We ran rev-vdW-DF2 on AlH3F adsorbed on the Ir(111) surface (remark: this method missed its lab check; a bond is so stretched that an adsorbate may be little more than its pieces) and found that its formation energy w.r.t. Al(s) + HF(g) + H2(g) is -5.02 eV.
We ran optB88-vdW//rev-vdW-DF2 on NH adsorbed on the Pt(111) surface (remark: the same calculation in rev-vdW-DF2 missed its lab check) and found that its formation energy with NH3(g) and H2(g) as reference states is 0.23 eV.